DFT results

We ran GGA-PBEsol on Zn2SiO4(1 0 1) (I-42m, tetragonal) (4.0 Å film) and found that its EA is 4.2 eV.
When PbSn4S5(1 0 0) (I4, tetragonal) (13.7 Å film) is calculated with HISS, the EA is 3.3 eV.
We ran rVV10 on a sheet of V2CdCl6 (C2/m) (2 layers) (remark: not the ground state) and found that its EA is 4.0 eV.
We ran HISS on B5As3Sb2(1 0 0) (C2, monoclinic) (15.7 Å film) and found that its EA is 5.0 eV.
When the (11-20) surface of CaRuO3 (R-3c) (8.2 Å film) is calculated with HSE (remark: doubtful), the EA is 4.2 eV.
When Mg2ZnTe3(0 1 0) (Cc, monoclinic) (20.1 Å film) is calculated with TPSS, the EA is 3.4 eV.
We ran GGA-PBEsol on Ba2CaS3(1 0 0) (Immm, orthorhombic) (8.6 Å film) and found that its EA is 1.9 eV.
We ran HSEsol on a neutral Cl vacancy defect (next to 3 Cd) in a sheet of MgCd2Cl6 (27-atom cell) (remark: doubtful) and found that its EA is 4.6 eV.
When In3NP2(1 1 0) (Cmc21, orthorhombic) (3.8 Å film) is calculated with HSE, the EA is 3.2 eV.
We ran HSE on CsAsH2(0 1 0) (Cm, monoclinic) (14.8 Å film) and found that its EA is 1.4 eV.
We ran HSE on Li2ZrO3(0 1 0) (Cmmm, orthorhombic) (4.7 Å film) and found that its EA is 1.5 eV.
When a neutral Se vacancy defect (next to 3 Ga) in a sheet of InGa3Se3S (48-atom cell) is calculated with GGA-PBEsol, the EA is 4.5 eV.
When LaAs2(0 0 1) (P21/c, monoclinic) (10.2 Å film) is calculated with HSE, the EA is 3.1 eV.
We ran r²SCAN on In4P3As(11-20) (P3m1, trigonal) (6.3 Å film) and found that its EA is 4.1 eV.
We ran HSE on the (001) surface of NaSO4 (P-1) (17.3 Å film) and found that its EA is 1.8 eV.
We ran HSE on a (10-10) slab of Na3Ba3AsSb2 (about 7 Å thick (on the ordered crystal's own axes)) and found that its EA is 2.4 eV.